Q: What does PBEsol give for trigonal As1 Ga3 Sb2 (11-20) in P3m1 (6.3-Å-thick slab)?
A: The WF is 4.74 eV.

Task: estimate the r2SCAN result for NiAs-type chromium monotelluride (11-20) (8.1-Å-thick slab).
Answer: WF 4.34 eV

Task: estimate the PW91 result for monoclinic manganese tungstate (001) in P2/c (10.0-Å-thick slab) (remark: doubtful: it includes the strain energy of another functional's geometry).
Answer: surface energy 0.85 J m-2

Q: What does HSE06 give for rhombohedral ordered Sc0.5Al0.5N in R-3m?
A: The calculated bandgap is 1.88 eV.